Calculated properties

crystal	system	method	remark	result
diffusion of Mg along the (10-12)[1-210] symmetric tilt GB in hcp Ru	-	DFT (r2SCAN)	this method missed its lab check	[1-210] diffusion activation energy, migration plus any defect formation 3.71 eV; [10-1-1] diffusion activation energy, migration plus any defect formation 4.17 eV
surface reaction MoF5* + Si* ⟶ MoF4* + SiF* over Si-terminated Mo3Si(110) with 8.9 nm⁻² of preadsorbed Si	slab area 1.35 × 10⁻¹⁴ cm² per cell	optB88-vdW//rev-vdW-DF2	the same calculation in rev-vdW-DF2 missed its lab check on clean surfaces' barriers; only an estimate, as no saddle converged	activation energy relative to the separately adsorbed reactants 0.45 eV
bare Al(111) surface	ordered monolayer of the phosphonic acid C12H27O3P (R-PO(OH)2 → RPO3H* + ½ H2, R = dodecyl), Γ = 3.63 molecules nm⁻², 1/cell	rev-vdW-DF2	not checked against measurements	Φ_bare 4.28 eV
amorphous InGaZnO4 of low density (4.75 g/cm³)	Ga atom (neighbours O at 1.81, 1.86, 1.87 and 1.89 Å; nearest metal Zn at 2.94 Å; 4.55 Å from the defect) at an O vacancy holding one H (charge 0; as H on metal; the missing O was bonded to 2 In and 1 Zn; nearest metals In at 2.1 Å, Zn at 2.5 Å, In at 2.5 Å, Zn at 2.6 Å and Zn at 3.7 Å)	HSE06 on r2SCAN geometries	a learned potential made the glass; this form is never the stable one in HSE06	l = 0 component of the spin population in the atom's PAW augmentation sphere 0.004 electrons; p contribution to the atom's net spin in its projector augmented-wave (PAW) sphere 0.006 electrons; d spin density integrated over the atom's PAW sphere 0.001 electrons